Simulation summary

Calculations on a single Co adatom on Cu(111) with Ge in a quarter of its top layer with r²SCAN+rVV10 (remark: this method missed its lab check on metal adatoms; the added element's arrangement is assumed) yield an atomic adsorption energy with respect to the isolated atom (negative means binding) of -2.845 eV.